Simulation summary

Formula; Symmetry; System; Theory; Remark; Result
YSiTe3; P-31m, No. 162; sheet, 2-layer stack; rVV10; -; hole mass (harmonic mean over directions) 0.244 m_e
In3GaAl2P6; Cm, No. 8; -; DFT-r2SCAN; -; hole mass (harmonic mean over directions) 0.274 m_e
LaBiPbSnO6; R3, No. 146; -; DFT-PBEsol; doubtful: two programs disagree under PBEsol; hole mass (harmonic mean over directions) 3.291 m_e
K3NbO2Se2; Fmm2; -; rMS-RPBEl; -; hole mass (harmonic mean over directions) 2.364 m_e
Al6AsP5; R3, No. 146; -; TASK; -; "hole mass (harmonic mean over directions) 0.499 m_e; median energy of the optical transitions 6.131 eV"
Li4SO3H4; Pm, No. 6; -; DFT-PBEsol; -; "hole mass (harmonic mean over directions) 1.128 m_e; highest zone-centre vibration of the computed cell 3596 cm⁻¹"
FrLi2AgS2; C2/m, No. 12; -; DFT-PBEsol; -; "hole mass (harmonic mean over directions) 1.590 m_e; shear modulus (Hill average) 5.50 GPa; Young's modulus (Hill average) 14.00 GPa; highest zone-centre vibration of the computed cell 613.6 cm⁻¹; median energy of the optical transitions 5.352 eV; Poisson's ratio (Hill average) 0.274"
PtSnS; Pca21, No. 29; -; r²SCAN+SOC; doubtful; hole mass (harmonic mean over directions) 0.507 m_e
MgCdSeTe; Cc, No. 9; -; DFT-PBEsol; -; "hole mass (harmonic mean over directions) 0.304 m_e; shear modulus (Hill average) 13.78 GPa; Young's modulus (Hill average) 37.39 GPa; Poisson's ratio (Hill average) 0.357; longitudinal speed of sound in a polycrystal 3.623 km/s"
Ba2UMnS2O4; I4/mmm, No. 139; -; DFT-PBEsol; -; "hole mass (harmonic mean over directions) 1.304 m_e; highest zone-centre vibration of the computed cell 598.1 cm⁻¹; largest spin moment on one atom 4.023 μB"
LaSbO4; C2/c; -; PBEsol+D3(BJ); doubtful; hole mass (harmonic mean over directions) 2.011 m_e
GdSI; Pmmn, No. 59; sheet, 2-layer stack; rVV10; -; "hole mass (harmonic mean over directions) 0.401 m_e; largest spin moment on one atom 6.927 μB"
SrCuBiS3; P21/m, No. 11; -; HLE16; doubtful; hole mass (harmonic mean over directions) 1.845 m_e
Cs3KAg2SbAs; Pm, No. 6; -; EV93; -; hole mass (harmonic mean over directions) 1.982 m_e
ScInSi2O7; Imma, No. 74; -; DFT-PBEsol; -; "hole mass (harmonic mean over directions) 1.101 m_e; shear modulus (Hill average) 127.4 GPa; Young's modulus (Hill average) 327.0 GPa; highest zone-centre vibration of the computed cell 849.4 cm⁻¹; Poisson's ratio (Hill average) 0.283; longitudinal speed of sound in a polycrystal 8.934 km/s"
Cs5AuP2; R-3m, No. 166; -; DFT-PBEsol; -; "hole mass (harmonic mean over directions) 0.610 m_e; shear modulus (Hill average) 7.28 GPa; Young's modulus (Hill average) 19.34 GPa; elastic constant C11 32.11 GPa; elastic constant C12 16.40 GPa; elastic constant C13 6.84 GPa"
PbSnSSe; P21/m, No. 11; -; TPSS; doubtful; hole mass (harmonic mean over directions) 0.149 m_e
Fr5Br4I; Immm, No. 71; -; HSEsol; doubtful; hole mass (harmonic mean over directions) 1.276 m_e
Li2AgI3; Cmc21, No. 36; -; DFT-PBEsol; doubtful; hole mass (harmonic mean over directions) 0.924 m_e
Cs3La3TeS5; Cm, No. 8; -; DFT-r2SCAN; -; "hole mass (harmonic mean over directions) 0.931 m_e; energy of mixing from CsLaS2 and CsLaTe2 in the R-3m structure 16.51 meV/atom"
WMoS3Se; P2/m, No. 10; sheet, 2-layer stack; LAK; -; hole mass (harmonic mean over directions) 1.508 m_e
Mg4Ti2SiGeN8; Pm, No. 6; -; DFT-PBEsol; -; "hole mass (harmonic mean over directions) 1.548 m_e; energy of mixing from Mg2TiSiN4 and Mg2TiGeN4 in the Pmn21 structure 1.962 meV/atom"
BaAg2SiS2Te2; C2; -; DFT-PBEsol; -; hole mass (harmonic mean over directions) 0.409 m_e
ZrPtSSe3; Cm, No. 8; sheet, 1L; MS-PBEl; doubtful; hole mass (harmonic mean over directions) 0.488 m_e